Simulation summary

With r2SCAN+SOC, we obtain for AgCuF6 [R-3] a max. atomic spin moment m_s of 0.021 μB.